When La on Zr's site next to a vacancy of O in monoclinic ZrO2 (P21/c) (charge 0, spin 1/2, on the O site with 3 Zr at a mean 2.09 Å, about C1 symmetry, nucleus: Zr with 7 O at 2.04 to 2.29 Å, 3.46 Å from the atom with the most spin) is calculated with DD-PBE0 on HSE06 geometries (remark: not checked against measurements), the ⁹¹Zr nuclear quadrupole coupling constant (NQCC) is -22.3 MHz.